First-principles data

1. amorphous Al2O3 with 7.2 OH/nm², MoCl5 adsorbed on a full inhibitor layer of butylphosphonic acid (bound by BuPO3H2 + OH* → PC4H10O3* + H2O; 5.4 per nm²), 1.11 nm² supercell: HSE06-D3(BJ)//r2SCAN+rVV10 (remark: not checked against measurements; one patch of a glass that a learned potential made; the reference layer relaxed to a lower form; the slab has a lower form) molecular adsorption energy, E(surface + molecule) − E(surface) − E(molecule) -0.61 eV
2. bare TiN(100) surface, ZrCl4 adsorbed on a full inhibitor layer of butanethiol (bound by BuSH → C4H9S* + ½ H2; 5.6 per nm²), 1.78 nm² supercell: r2SCAN+rVV10 (remark: not checked against measurements; the reference layer relaxed to a lower form) molecular adsorption energy, E(surface + molecule) − E(surface) − E(molecule) -0.34 eV
3. methylated amorphous SiO2 with 2.8 Si-CH3/nm² and 1.4 OH/nm² (model of SiOCH), dicarbonyl(cyclopentadienyl)cobalt adsorbed on a full inhibitor layer of bis(dimethylamino)dimethylsilane (bound by SiMe2(NMe2)2 + H* → SiC4H12N* + C2H7N; 0.7 per nm²), 1.45 nm² supercell: HSE06-D3(BJ)//r2SCAN+rVV10 (remark: not checked against measurements; one patch of a glass that a learned potential made; the slab may have a lower form) molecular adsorption energy, E(surface + molecule) − E(surface) − E(molecule) -0.61 eV
4. clean W(110) surface, tetrakis(dimethylamido)hafnium adsorbed on a full inhibitor layer of bis(dimethylamino)dimethylsilane (bound by SiMe2(NMe2)2 → SiC4H12N* + C2H6N*; 1.3 per nm²), less one molecule per cell,, 1.48 nm² supercell: optB88-vdW//r2SCAN+rVV10 (remark: not checked against measurements) molecular adsorption energy, E(surface + molecule) − E(surface) − E(molecule) -2.12 eV
5. clean Ru(0001) surface, tricarbonyl(trimethylenemethane)ruthenium adsorbed on a full inhibitor layer of methanethiol (bound by MeSH → CH3S* + ½ H2; 6.3 per nm²), less one molecule per cell,, 1.57 nm² supercell: optB88-vdW//r2SCAN+rVV10 (remark: not checked against measurements) molecular adsorption energy, E(surface + molecule) − E(surface) − E(molecule) -0.68 eV
6. amorphous HfO2 with 6.7 OH/nm², tetrakis(dimethylamido)hafnium adsorbed on a full inhibitor layer of butylphosphonic acid (bound by BuPO3H2 + OH* → PC4H10O3* + H2O; 3.3 per nm²), less one molecule per cell,, 1.19 nm² supercell: HSE06-D3(BJ)//r2SCAN+rVV10 (remark: not checked against measurements; one patch of a glass that a learned potential made) molecular adsorption energy, E(surface + molecule) − E(surface) − E(molecule) -1.09 eV
7. pristine C54-TiSi2(001), bis(acetylacetonato)dicarbonylruthenium adsorbed, 1.57 nm² supercell: rev-vdW-DF2//r2SCAN+rVV10 (remark: not checked against measurements; a lower, reacted state exists; includes a rearrangement of the surface; the adsorbed molecule has a nearly broken bond; the slab has a lower form) molecular adsorption energy, E(surface + molecule) − E(surface) − E(molecule) -4.26 eV
8. amorphous TiO2 with 4.1 OH/nm², tetrakis(dimethylamido)hafnium adsorbed on a full inhibitor layer of butanethiol (bound by BuSH + OH* → C4H9S* + H2O; 2.7 per nm²), 1.46 nm² supercell: HSE06-D3(BJ)//r2SCAN+rVV10 (remark: not checked against measurements; one patch of a glass that a learned potential made) molecular adsorption energy, E(surface + molecule) − E(surface) − E(molecule) -1.95 eV
9. OH-covered Cu2O(100) (5.6 bridging OH per nm²), a model for native Cu oxide, (2,4-dimethylpentadienyl)(ethylcyclopentadienyl)ruthenium adsorbed, 1.43 nm² supercell: HSE06-D3(BJ)//r2SCAN+rVV10 (remark: not checked against measurements; crowded by its periodic images) molecular adsorption energy, E(surface + molecule) − E(surface) − E(molecule) -1.26 eV
10. clean Cu(111) surface, HfCl4 adsorbed on a full inhibitor layer of (dimethylamino)dimethyl(octyl)silane (bound by SiMe2(nOct)(NMe2) → SiC12H28N* + ½ H2; 1.3 per nm²), less one molecule per cell,, 1.48 nm² supercell: r2SCAN+rVV10 (remark: not checked against measurements) molecular adsorption energy, E(surface + molecule) − E(surface) − E(molecule) -1.62 eV
11. Si(100)-(2×1):H with one H per dimer atom, Mo(C6H6)2 adsorbed, 1.18 nm² supercell: optB88-vdW//r2SCAN+rVV10 (remark: not checked against measurements; a structure isn't fully relaxed) molecular adsorption energy, E(surface + molecule) − E(surface) − E(molecule) -0.74 eV
12. a-Si3N4 surface at coverages of 4.3 nm⁻² for F and 4.3 nm⁻² for NH, MoCl5 adsorbed, 1.16 nm² supercell: r2SCAN+rVV10 (remark: not checked against measurements; one patch of a glass that a learned potential made; the slab has a lower form) molecular adsorption energy, E(surface + molecule) − E(surface) − E(molecule) -0.99 eV
13. AlN(0001), with NH2 on three in four of the top Al atoms and NH3 on the rest, carrying the product of Mo(CO)6 → Mo(CO)5* + CO, H2 adsorbed, 1.00 nm² cell: ωB97M-V//r2SCAN+rVV10 (remark: not checked against measurements; the polar slab has an unscreened field) molecular adsorption energy, E(surface + molecule) − E(surface) − E(molecule) -0.09 eV
14. amorphous Ta2O5 with 4.7 OH/nm², tetrakis(dimethylamido)hafnium adsorbed on a full inhibitor layer of (dimethylamino)trimethylsilane (bound by SiMe3(NMe2) + H* → SiC3H9* + C2H7N; 3.9 per nm²), 1.27 nm² supercell: optB88-vdW//r2SCAN+rVV10 (remark: not checked against measurements; one patch of a glass that a learned potential made; the slab has a lower form) molecular adsorption energy, E(surface + molecule) − E(surface) − E(molecule) -0.96 eV
15. clean Pt(111) surface, MoCl5 adsorbed on a full inhibitor layer of aniline (bound by aniline → aniline*; 1.8 per nm²), 1.67 nm² supercell: rev-vdW-DF2//r2SCAN+rVV10 (remark: not checked against measurements) molecular adsorption energy, E(surface + molecule) − E(surface) − E(molecule) -2.00 eV
16. OH-terminated a-MoO3 (4.1 OH/nm²) as a model for molybdenum native oxide, (dimethylamino)trimethylsilane adsorbed, 1.46 nm² supercell: r2SCAN+rVV10 (remark: not checked against measurements; a lower, reacted state exists; an electron probably moves on adsorption; one patch of a glass that a learned potential made; the adsorbed molecule is an ion) molecular adsorption energy, E(surface + molecule) − E(surface) − E(molecule) -0.92 eV